DFT results

Crystal	Symmetry	Case	Method	Remark	Result
ordered Mg<sub>0.5</sub>Zn<sub>0.5</sub>SnO<sub>3</sub>	Pm	uniaxial strain ε = +0.5% along [010]	PBEsol	-	strain energy per atom 0.065 meV per atom; uniaxial stress (tension positive) 0.395 GPa
In<sub>3</sub>NPAs	P3m1	uniaxially strained by +1.5% along [0001], zero transverse strain	PET-OMat-S (machine-learned potential)	-	strain energy per atom 2.101 meV per atom; uniaxial stress (tension positive) 1.841 GPa
cubic CsPbF3	Pm-3m	-0.75% biaxial strain in the (001) plane	PBEsol	-	strain energy per atom -0.114 meV per atom; average in-plane stress (tensile positive) -0.941 GPa
In<sub>2</sub>AlAsSb<sub>2</sub>	Imm2	+2.4% biaxial strain parallel to (100)	PBE+D4	-	strain energy per atom 10.28 meV per atom; average in-plane stress (tensile positive) 2.212 GPa
Zr<sub>3</sub>VC<sub>4</sub>	Pm-3m	+2% (110) biaxial strain, out-of-plane dimension fixed	PET-OMat-S (machine-learned potential)	-	strain energy per atom 15.71 meV per atom; average in-plane stress (tensile positive) 9.985 GPa
BaPbZr<sub>2</sub>O<sub>6</sub>	Pmm2	uniaxially strained by +1% along [010], zero transverse strain	SevenNet-0 (machine-learned potential)	-	strain energy per atom 1.112 meV per atom; uniaxial stress (tension positive) 2.277 GPa
ordered SrHf<sub>0.5</sub>Ti<sub>0.5</sub>O<sub>3</sub>	P4/mmm	+3% biaxial strain parallel to (001)	PBEsol	-	strain energy per atom 25.92 meV per atom; average in-plane stress (tensile positive) 10.34 GPa
ZrRuSi	P-62m	+3% biaxial strain parallel to (11-20)	PET-MAD-S 1.6 (machine-learned potential)	-	strain energy per atom 27.83 meV per atom; average in-plane stress (tensile positive) 8.972 GPa
AlN	Fm-3m	+1.6% biaxial strain in the (111) plane	MEAM (force field)	-	strain energy per atom 9.060 meV per atom; average in-plane stress (tensile positive) 10.16 GPa
cuprostibite (Cu<sub>2</sub>Sb)	-	uniaxial strain ε = -1.5% along [110]	PET-OMAD-S (machine-learned potential)	-	strain energy per atom 0.973 meV per atom; uniaxial stress (tension positive) -1.357 GPa
ThNi2Ge2	I4/mmm	-0.75% biaxial strain in the (001) plane	SevenNet-l3i5 (machine-learned potential)	-	strain energy per atom 0.926 meV per atom; average in-plane stress (tensile positive) -1.159 GPa
ordered In<sub>1.5</sub>Ga<sub>1.5</sub>N<sub>2</sub>Sb	Cm	+3% (100) biaxial strain, out-of-plane dimension fixed	MACE-MPA-0 (machine-learned potential)	-	strain energy per atom 11.59 meV per atom; average in-plane stress (tensile positive) 2.542 GPa
Au<sub>2</sub>SrSnO<sub>4</sub>	P-3m1	+1.2% biaxial strain parallel to (10-10)	SevenNet-l3i5 (machine-learned potential)	-	strain energy per atom 2.041 meV per atom; average in-plane stress (tensile positive) 1.522 GPa
PdNi	R-3m	+0.75% biaxial strain parallel to (0001)	MEAM (force field)	-	strain energy per atom 1.500 meV per atom; average in-plane stress (tensile positive) 2.372 GPa
GaAlN2	Cm	+2% biaxial strain in the (001) plane, other dimensions held	SevenNet-l3i5+D3(BJ) (machine-learned potential)	-	strain energy per atom 11.57 meV per atom; average in-plane stress (tensile positive) 8.131 GPa
ordered Ba<sub>0.5</sub>Sr<sub>0.5</sub>Pt<sub>5</sub>	P6/mmm	+1% biaxial strain parallel to (0001)	PET-MAD-S 1.6 (machine-learned potential)	-	strain energy per atom 2.600 meV per atom; average in-plane stress (tensile positive) 2.158 GPa
beta-PtI<sub>2</sub>	-	shear strain of +1.5% between the [100] and [010] directions	rev-vdW-DF2	-	strain energy per atom 0.414 meV per atom; shear stress component 0.278 GPa
ordered WS<sub>1.75</sub>Se<sub>0.25</sub>	P3m1	+1.6% biaxial strain parallel to (0001)	GFN1-xTB (tight binding)	-	strain energy per atom 6.264 meV per atom; average in-plane stress (tensile positive) 3.534 GPa
TiVN<sub>2</sub>	Pmm2	+2% (010) biaxial strain, out-of-plane dimension fixed	GFN1-xTB (tight binding)	-	strain energy per atom 8.596 meV per atom; average in-plane stress (tensile positive) 7.228 GPa
TaNbN2	Imm2	+2% uniaxial strain along [001]	MACE-MPA-0 (machine-learned potential)	-	strain energy per atom 6.927 meV per atom; uniaxial stress (tension positive) 10.14 GPa
BaSe<sub>3</sub>	P-42<sub>1</sub>m	uniaxial strain ε = -1.5% along [100]	PBEsol	-	strain energy per atom 0.734 meV per atom; uniaxial stress (tension positive) -0.584 GPa
TbN	Fm-3m	uniaxial strain ε = +0.8% along [111]	PET-OMat-S (machine-learned potential)	-	strain energy per atom 0.893 meV per atom; uniaxial stress (tension positive) 2.337 GPa
YSc2N3	P-3m1	+1% uniaxial strain along [0001]	PET-OMat-S+D3(BJ) (machine-learned potential)	-	strain energy per atom 1.302 meV per atom; uniaxial stress (tension positive) 3.477 GPa
NiAuSn<sub>8</sub>	C222	+1% biaxial strain parallel to (001)	SevenNet-l3i5 (machine-learned potential)	-	strain energy per atom 0.843 meV per atom; average in-plane stress (tensile positive) 0.538 GPa
AgCu<sub>3</sub>As<sub>4</sub>S<sub>4</sub>	Pm	-2% biaxial strain parallel to (001)	PET-OMat-S (machine-learned potential)	-	strain energy per atom 5.315 meV per atom; average in-plane stress (tensile positive) -2.095 GPa
2H-SnS2	P-3m1	-1.2% uniaxial strain along [1-100]	PBE+D3(BJ)	-	strain energy per atom 1.172 meV per atom; uniaxial stress (tension positive) -1.394 GPa
Yb2Ti2O7	Fd-3m	+3% biaxial strain in the (001) plane	PBEsol	4f levels left out	strain energy per atom 23.86 meV per atom; average in-plane stress (tensile positive) 11.28 GPa
Zr<sub>5</sub>CN<sub>4</sub>	C2/m	-0.8% biaxial strain parallel to (100)	PET-OMat-S (machine-learned potential)	-	strain energy per atom 2.154 meV per atom; average in-plane stress (tensile positive) -3.583 GPa
La<sub>3</sub>TiAl<sub>2</sub>O<sub>9</sub>	Cmmm	+1.6% (001) biaxial strain, out-of-plane dimension fixed	SevenNet-0 (machine-learned potential)	-	strain energy per atom 6.911 meV per atom; average in-plane stress (tensile positive) 5.794 GPa
ordered InSe<sub>0.5</sub>S<sub>0.5</sub>	-	atomically thin sheet, uniaxial strain of +1% in the sheet plane, transverse to the shortest primitive vector	MACE-MPA-0 (machine-learned potential)	-	strain energy per atom 0.568 meV per atom; in-plane uniaxial stress (+ tensile, − compressive) 0.517 N/m
theta-Al<sub>2</sub>O<sub>3</sub>	-	uniaxial strain ε = -0.5% along [010]	PBE	-	strain energy per atom 0.248 meV per atom; uniaxial stress (tension positive) -1.663 GPa
Zn<sub>2</sub>HfSnO<sub>6</sub>	P2<sub>1</sub>/c	-1.5% biaxial strain parallel to (010)	PBEsol	-	strain energy per atom 5.352 meV per atom; average in-plane stress (tensile positive) -4.977 GPa